DFT results

compound, system, method, remark, BE(Cu 2p3/2) relative to the Fermi edge with single-line experimental calibration [eV], copper 2p3/2 core-electron binding energy shift (ΔCEBE) from the same level in the substrate [eV]
clean (111) surface of copper, "surface Cu atom (bonded to 9 Cu, and to Ir of the adsorbate; 0.1 Å above the adsorbate-free surface's top heavy atom; one of 4 alike) beside intact adsorbed (1,3-cyclohexadiene)(methylcyclopentadienyl)iridium, adsorption density 0.67 nm⁻²", PBEsol ΔSCF on r2SCAN+rVV10 geometries, "its lab check passed, but had no case like this; partly dissociated, with a bond stretched by over 18%", 932.44, -0.37